Compound; System; Theory; Remark; Result
Ge-Si bond oxidation by H2O2 + NH3 in water (SiGe, cluster model GeH2(SiH3)-SiH3); +3 explicit H2O, [preassociated etchant] = 1 M, stepwise oxidation; ωB97M-V/SMD//B3LYP-D4; "this method missed its lab check; the change with temperature is unreliable; the vibrations don't confirm a saddle; ωB97M-V's barriers for Ge and SiGe are far above those from measured etch rates"; "Gibbs energy barrier at 80 °C (largest rise from the reactants or any minimum reached first) 87.4 kJ/mol; log10 of the Eyring rate per bond in s⁻¹ (80 °C, 1 mol/L of preassociated etchant) -0.1"
gas-phase dissociative ionization e⁻ + SH(NEtMe) → SH + NEtMe⁺ (rearranged) + 2 e⁻; -; PBE0-D3(BJ)//ωB97X-D3(BJ); not checked against measurements; thermochemical threshold energy at 0 K 7.69 eV